| Compound | Symmetry | System | Theory | Remark | Result |
|---|---|---|---|---|---|
| orthorhombic Mg2Ir2Al | Immm, no. 71 | (010) facet, 5.6-Å-thick slab | PBEsol | - | computed energy band gap 0.00 eV |
| BaAuGe | P213 | Sb substituting for Ge, 1 in 8 | PBEsol | - | substitution energy -0.24 eV |
| monoclinic InGa4As4Sb | Cm, no. 8 | (010) facet, 6.2-Å-thick slab | r2SCAN | - | conduction band minimum below the vacuum level 4.61 eV |
| MnFe6Ga6 | Immm | - | PBEsol | - | electronic DOS in a window of about ±0.4 eV centered on the Fermi energy 0.542 states/eV per atom; spin polarization near the Fermi level -34.07 %; largest local magnetic moment (spin contribution) 3.572 Bohr magnetons |
| monoclinic Sc4PtPd2Zn | C2/m, no. 12 | - | r2SCAN | doubtful: the k-mesh, or the interpolation on it, may be too coarse | lattice parameter along the a axis 8.086 angstrom; b-axis lattice constant 4.655 angstrom |
| trigonal MnCo2Fe3 | P-3m1, no. 164 | - | r²SCAN-L | doubtful: it includes the strain energy of another functional's geometry | ΔHf 0.00 eV atom⁻¹ |
| tetragonal Fr2WOCl5 | I4mm, no. 107 | (100) facet, 14.3-Å-thick slab | r2SCAN | - | work function 4.48 eV |
| Sr2Bi3 | Pnna | neutral O interstitial, 40-atom cell, Bi-rich | MACE-MPA-0 (machine-learned potential) | - | defect formation enthalpy ΔHf -2.71 eV |